B₂N₂SnZr₄ (P3m1, trigonal), (0001) surface | r2SCAN | surface energy σ: 1.9 J/m2
V3AuC2 (C2/m) | r2SCAN | density ρ: 9.02 g/cm^3 | E_hull (compound itself excluded from the hull): 65 meV atom⁻¹ | cohesive energy: 5.91 eV atom⁻¹ | density of states at the Fermi level: 0.54 per eV per atom
AsLiSr (P-6m2, hexagonal) | r2SCAN+rVV10 | net magnetization: 0.0 μ_B/atom
BiCs₁₀Cu₄LiNb₄Te₂₀ (C2, monoclinic) | r2SCAN+rVV10 | net magnetization: 0.0 μ_B/atom
Li₆Mo₂Se₄Te₃ (P312, trigonal) | r2SCAN+rVV10 | enthalpy of formation: -0.9 eV atom⁻¹
Ta(SeO3)F3 (P3) | r2SCAN+rVV10 | enthalpy of formation: -2.4 eV atom⁻¹
InLiN (P-6m2, hexagonal) | r2SCAN | volume per atom: 13 Å^3/atom
LiP3H2 (Pna21) | the study of doping limits (r2SCAN, against HSE06's band edges) | n-type doping limit below the conduction band minimum: 0.51 eV | p-type doping limit relative to the valence band maximum: 0.81 eV | min(n-type doping limit below CBM, p-type doping limit above VBM): 0.51 eV
F₈H₂K₄Zn₃ (I4/mmm, tetragonal) | r2SCAN | density ρ: 3.48 g/cm^3 | E_hull (compound itself excluded from the hull): 70 meV atom⁻¹ | cohesive energy: 3.45 eV atom⁻¹
NiO₄Zn₂ (P4₁22, tetragonal) | r2SCAN+U | net magnetization: 0.0 μ_B/atom
Al₄OSi₆Sr₁₀ (Immm, orthorhombic) | r2SCAN | volume per atom: 28 Å^3/atom
BCuPb₂S₄ (I-4, tetragonal) | r2SCAN | density ρ: 6.32 g/cm^3 | E_hull (compound itself excluded from the hull): 116 meV atom⁻¹ | cohesive energy: 3.88 eV atom⁻¹
Li₃Mg₄NaO₁₆Sb₄ (C2, monoclinic) | r2SCAN | calculated E_g: 3.7 eV
Ti2Ru5OsAl4 (P-3m1) | SCAN | density ρ: 9.21 g/cm^3 | density of states at the Fermi level: 0.67 per eV per atom
MnNaO₆WY (Pc, monoclinic) | HSE06 | calculated E_g: 3.3 eV
CdAl4P4Se (R3m) | r2SCAN | density ρ: 3.22 g/cm^3 | E_hull (compound itself excluded from the hull): 32 meV atom⁻¹ | cohesive energy: 3.87 eV atom⁻¹